OH-terminated SiO2(101) (α-cristobalite, single silanols, 4.9 OH nm⁻²), etch step (*O)3TiF + H2O(g) → (*O)2TiF(OH)···*OH (H2O adding across the Ti-O back bond; Ti in place of the reacting Si atom), supercell cross-section 1.63 nm² by r²SCAN+rVV10 (remark: charges from the smooth valence density) → summed Bader partial charge of the atoms supplied by the gas (transition state) 0.07 e, total Bader charge of the gas-derived atoms in the adsorbed product state 0.13 e
monolayer MoS2, with one top S in 16 missing, etch step F2(g) → F (on 1 S) + F (on 3 Mo) (F2 breaking its F-F bond), supercell cross-section 1.40 nm² by r²SCAN+rVV10 (remark: charges from the smooth valence density) → total Bader charge of the gas-derived atoms in the adsorbed product state -1.33 e
pristine (10-10) facet of β-phase Si3N4, etch step HBr(g) → Br (on 1 Si) + H (on 1 N) (HBr splitting its H-Br bond, starting over Si and N), supercell cross-section 1.32 nm² by r²SCAN+rVV10 (remark: the product has a lower form; charges from the smooth valence density) → total Bader charge of the gas-derived atoms in the adsorbed product state -0.16 e
AlN(10-10) surface passivated with one fluorine atom on every top-layer aluminum and one hydrogen atom on every top-layer nitrogen, etch step *AlF + HF(g) → *AlF-F + H (on 1 N) (HF splitting its H-F bond), supercell cross-section 0.93 nm² by r²SCAN+rVV10 (remark: charges from the smooth valence density) → total Bader charge of the gas-derived atoms in the adsorbed product state -0.49 e
fluorinated rutile GeO2(110), with 5.6 terminal F and 5.6 bridging F per nm², etch step *GeF2 + HF(g) → *GeF2-F + H (on 1 O) (HF splitting its H-F bond), at a site with one Ge that starts bonded to O at 1.84, O at 1.84, O at 1.86, O at 1.86, F at 1.92 and F at 1.92 Å, 1.07 nm² cell by r²SCAN+rVV10 (remark: other bonds change too; sensitive to the slab's thickness; charges from the smooth valence density) → summed Bader partial charge of the atoms supplied by the gas (transition state) 0.04 e
a-Al2O3 (7.2 F/nm²), etch step *AlF2 + HF(g) → *AlF2-F + H (on 1 O) (HF splitting its H-F bond), one Al at the site, starting with bonds of 1.65 and 1.72 Å to F and of 1.79 and 1.82 Å to O, simulation cell of 1.11 nm² by r²SCAN+rVV10 (remark: one patch of a glass that a learned potential made; one site of one small amorphous model; the product has a lower form; the surface is metastable, as it has a lower form; charges from the smooth valence density) → total Bader charge of the gas-derived atoms in the adsorbed product state -0.15 e
bare (100)-oriented MgO substrate, etch step CH2F2(g) → CH2F (on 1 Mg and 1 O) + F (on 1 Mg) (CH2F2 breaking its C-F bond), supercell cross-section 1.41 nm² by r²SCAN+rVV10 (remark: charges from the smooth valence density) → summed Bader partial charge of the atoms supplied by the gas (transition state) -0.32 e, total Bader charge of the gas-derived atoms in the adsorbed product state -0.38 e
fluorinated β-Ga2O3(010), with 2.9 terminal F and 8.7 bridging F per nm², etch step *GaF3 + HF(g) → *GaF3-F + H (on 1 O) (HF splitting its H-F bond), 1.37 nm² cell by r²SCAN+rVV10 (remark: the surface is metastable, as it has a lower form; charges from the smooth valence density) → summed Bader partial charge of the atoms supplied by the gas (transition state) -0.01 e, total Bader charge of the gas-derived atoms in the adsorbed product state 0.00 e
monolayer h-BN, reaction HfCl4 → HfCl3* + Cl* (dissociative adsorption), slab area 1.35 nm² per cell by r²SCAN+rVV10 (remark: charges from the smooth valence density) → total Bader charge of the atoms that came from the gas (with the products adsorbed) -0.07 e
bare bixbyite In2O3(111) slab, etch step CHF3(g) → CHF2 (on 1 O) + F (on 2 In) (CHF3 breaking its C-F bond), supercell cross-section 1.78 nm² by r²SCAN+rVV10 (remark: charges from the smooth valence density) → summed Bader partial charge of the atoms supplied by the gas (transition state) -0.11 e, total Bader charge of the gas-derived atoms in the adsorbed product state -0.24 e
bare GaN(10-10), etch step HF(g) → F (on 1 Ga) + H (on 1 N) (HF splitting its H-F bond, starting over Ga and N), 0.99 nm² cell by r²SCAN+rVV10 (remark: charges from the smooth valence density) → total Bader charge of the gas-derived atoms in the adsorbed product state -0.30 e